Simulation summary

PBEsol run on AlGaAsP3 in P3m1 finished: volume = 21 Å³/atom
r²SCAN run on Mo7Ta in C2/m, 8 GPa finished: volume = 16 Å³/atom
PBE run on NbZrCN in R3m, at 2.5 GPa finished: volume = 12 Å³/atom
LDA run on SnCO4 in C2 finished: volume = 16 Å³/atom
PET-OMat-S (machine-learned potential) run on InMnO3 in P63/mmc (remark: not the ground state) finished: volume = 12 Å³/atom
PBE+D3(BJ) run on CdSn5O6 in Cm, at 10 GPa finished: volume = 15 Å³/atom
MS2 run on MoW5N6 in P-6m2, 20 GPa finished: volume = 10 Å³/atom
PBE run on CdMnO2 in R-3m, +1.2% biaxial strain in the (0001) plane finished: volume = 12 Å³/atom
r²SCAN run on Ti2NbHf2C5 in Imm2 finished: volume = 11 Å³/atom
PBEsol run on TiSi in Cmmm, +1.5% isotropic strain within the (001) plane finished: volume = 14 Å³/atom
PBEsol run on Pb6S5Se in P2/m finished: volume = 26 Å³/atom
PET-MAD-S 1.6 (machine-learned potential) run on Al11W2Ti3 in P4mm finished: volume = 15 Å³/atom